Computed values

Al(CH3)F2 adsorbed on the Mo (110) facet by r2SCAN+rVV10//rev-vdW-DF2 (remark: the same calculation in rev-vdW-DF2 missed its lab check on binding energies; some starts fell apart, so it may be short-lived) → harmonic free energy of adsorption at 10 Pa (200 °C) -0.86 eV, harmonic free energy of adsorption at 10 Pa (300 °C) -0.60 eV, harmonic free energy of adsorption at 10 Pa (400 °C) -0.35 eV
HCN/IrAl(110) with mixed Al/Ir termination by rev-vdW-DF2 (remark: this method missed its lab check on binding energies) → harmonic free energy of adsorption at 10 Pa (200 °C) -0.02 eV, harmonic free energy of adsorption at 10 Pa (300 °C) 0.23 eV, harmonic free energy of adsorption at 10 Pa (400 °C) 0.48 eV
CH2NH adsorbed on the Ni (111) facet by r2SCAN+rVV10//rev-vdW-DF2 (remark: the same calculation in rev-vdW-DF2 missed its lab check on binding energies) → harmonic free energy of adsorption at 10 Pa (200 °C) -0.33 eV, harmonic free energy of adsorption at 10 Pa (300 °C) -0.06 eV, harmonic free energy of adsorption at 10 Pa (400 °C) 0.21 eV
RhF4 adsorbed on Si-terminated MnP-type RhSi(011) (axes b < a < c) by r2SCAN+rVV10//rev-vdW-DF2 (remark: the same calculation in rev-vdW-DF2 missed its lab check on binding energies) → harmonic free energy of adsorption at 10 Pa (200 °C) -4.95 eV, harmonic free energy of adsorption at 10 Pa (300 °C) -4.67 eV, harmonic free energy of adsorption at 10 Pa (400 °C) -4.40 eV
POF3 adsorbed on the Ru (0001) facet by optB88-vdW//rev-vdW-DF2 (remark: the same calculation in rev-vdW-DF2 missed its lab check on binding energies; some starts fell apart, so it may be short-lived) → harmonic free energy of adsorption at 10 Pa (200 °C) 0.26 eV, harmonic free energy of adsorption at 10 Pa (300 °C) 0.51 eV, harmonic free energy of adsorption at 10 Pa (400 °C) 0.75 eV
AlH3 adsorbed on Co(0001) by RPBE//rev-vdW-DF2 (remark: the same calculation in rev-vdW-DF2 missed its lab check on binding energies; some starts fell apart, so it may be short-lived) → harmonic free energy of adsorption at 10 Pa (200 °C) -0.43 eV, harmonic free energy of adsorption at 10 Pa (300 °C) -0.19 eV, harmonic free energy of adsorption at 10 Pa (400 °C) 0.05 eV
CH3C(CH2)NH2/NiAl(110) with mixed Al/Ni termination by rev-vdW-DF2 (remark: this method missed its lab check on binding energies) → harmonic free energy of adsorption at 10 Pa (200 °C) 0.37 eV, harmonic free energy of adsorption at 10 Pa (300 °C) 0.62 eV, harmonic free energy of adsorption at 10 Pa (400 °C) 0.87 eV
Mo((CH3)3CN)2(N(CH3)2)2 adsorbed on Mo/Si-terminated tetragonal MoSi2(110) by r2SCAN+rVV10//rev-vdW-DF2 (remark: the same calculation in rev-vdW-DF2 missed its lab check on binding energies) → harmonic free energy of adsorption at 10 Pa (200 °C) -1.35 eV, harmonic free energy of adsorption at 10 Pa (300 °C) -0.94 eV, harmonic free energy of adsorption at 10 Pa (400 °C) -0.53 eV
SiI2* on Si-terminated CoSi2(111) by optB88-vdW//rev-vdW-DF2 (remark: the same calculation in rev-vdW-DF2 missed its lab check on binding energies) → harmonic free energy of adsorption at 10 Pa (200 °C) -1.01 eV, harmonic free energy of adsorption at 10 Pa (300 °C) -0.73 eV, harmonic free energy of adsorption at 10 Pa (400 °C) -0.46 eV
Si2H6* on Si-terminated Mo3Si(110) by optB88-vdW//rev-vdW-DF2 (remark: the same calculation in rev-vdW-DF2 missed its lab check on binding energies; an adsorbate has partly split) → harmonic free energy of adsorption at 10 Pa (200 °C) -0.20 eV, harmonic free energy of adsorption at 10 Pa (300 °C) 0.08 eV, harmonic free energy of adsorption at 10 Pa (400 °C) 0.35 eV
MoI3* on Si-terminated Mo5Si3(110) by r2SCAN+rVV10//rev-vdW-DF2 (remark: the same calculation in rev-vdW-DF2 missed its lab check on binding energies) → harmonic free energy of adsorption at 10 Pa (200 °C) -4.16 eV, harmonic free energy of adsorption at 10 Pa (300 °C) -3.85 eV, harmonic free energy of adsorption at 10 Pa (400 °C) -3.54 eV
SiI2 on Si-terminated tetragonal WSi2(112) by RPBE//rev-vdW-DF2 (remark: the same calculation in rev-vdW-DF2 missed its lab check on binding energies; a pose with a barely broken bond is lower; some starts fell apart, so it may be short-lived) → harmonic free energy of adsorption at 10 Pa (200 °C) -0.13 eV, harmonic free energy of adsorption at 10 Pa (300 °C) 0.14 eV, harmonic free energy of adsorption at 10 Pa (400 °C) 0.41 eV
O2/CoAl(110) with mixed Al/Co termination by rev-vdW-DF2 (remark: this method missed its lab check on binding energies; some starts fell apart, so it may be short-lived) → harmonic free energy of adsorption at 10 Pa (200 °C) -1.04 eV, harmonic free energy of adsorption at 10 Pa (300 °C) -0.79 eV, harmonic free energy of adsorption at 10 Pa (400 °C) -0.55 eV
cyclo[CH(CH3)CH2CH2CH2CH2] adsorbed on Si-terminated ZrSi2(021) (axes c < a < b) by r2SCAN+rVV10//rev-vdW-DF2 (remark: the same calculation in rev-vdW-DF2 missed its lab check on binding energies) → harmonic free energy of adsorption at 10 Pa (200 °C) 0.72 eV, harmonic free energy of adsorption at 10 Pa (300 °C) 0.97 eV, harmonic free energy of adsorption at 10 Pa (400 °C) 1.21 eV
surface-bound O2 on silicon-terminated C54-TiSi2(111) by r2SCAN+rVV10//rev-vdW-DF2 (remark: the same calculation in rev-vdW-DF2 missed its lab check on binding energies; some starts fell apart, so it may be short-lived) → harmonic free energy of adsorption at 10 Pa (200 °C) -1.15 eV, harmonic free energy of adsorption at 10 Pa (300 °C) -0.91 eV, harmonic free energy of adsorption at 10 Pa (400 °C) -0.67 eV
HMe-amd adsorbed on Ir(111), HMe-amd: N,N'-dimethylacetamidine by r2SCAN+rVV10//rev-vdW-DF2 (remark: the same calculation in rev-vdW-DF2 missed its lab check on binding energies) → harmonic free energy of adsorption at 10 Pa (200 °C) -1.01 eV, harmonic free energy of adsorption at 10 Pa (300 °C) -0.68 eV, harmonic free energy of adsorption at 10 Pa (400 °C) -0.35 eV